Sn2Ti2Sc2N (I4/mmm, #139)
functional: LDA
computed band gap: 0.00 eV

Co2NiAgAl4 (Cmmm), (100) surface, 9.1 Å film
functional: HSE06
computed band gap: 0.00 eV

Hf4ZrCo5 (P4/mmm)
functional: HSE06
computed band gap: 0.00 eV

GaInP2(11-20) surface (R-3m, #166), d_slab = 8.0 Å
functional: HISS+SOC
computed band gap: 1.68 eV
measured: bulk Ga0.5In0.5P (alloy, F-43m): band gap = 1.9 eV (298 K, direct, random alloy (disordered Ga/In))

MgIn2Se4 (magnesium indium selenide) (I-42m, #121), (101) facet, d_slab = 10.3 Å
functional: r2SCAN
computed band gap: 1.54 eV

Pt4AuZn3 (Fmmm)
functional: OFR2
computed band gap: 0.00 eV

SbTeBr (P3m1, #156)
functional: HSE06+D3(BJ)
computed band gap: 1.25 eV

AlGaAsSb(010) surface (Pmm2, #25), d_slab = 6.3 Å
functional: PBEsol
computed band gap: 0.00 eV

NiAlS2 (I-42d), (110) surface, 3.7 Å film
functional: mBEEF
computed band gap: 0.97 eV

VMg2Br6 (C2/m, #12), 2D sheet, 1 layer thick
functional: HSE06+D3(BJ)
computed band gap: 4.26 eV

MoW4(100) surface (I4/m, #87), d_slab = 10.6 Å
functional: HISS
computed band gap: 0.00 eV

GaInZn, (001) slab, thickness t ≈ 12 Å (ordered-cell indices), Al substitution at the outermost Ga sites
functional: HSE06
computed band gap: 0.00 eV

Sn2HfS2Se4 (C2/m, #12), 2D sheet, 1 layer thick
functional: HSE06+D3
computed band gap: 1.13 eV

Cd2SrGe2 (I4/mmm, #139)
functional: HSE06
computed band gap: 0.00 eV

Cd4ZnSSe4 (R3m), (11-20) surface, 8.4 Å film
functional: PBEsol
computed band gap: 1.48 eV

Hf2NiC (Cmcm), (001) surface, 6.7 Å film
functional: PBEsol
computed band gap: 0.00 eV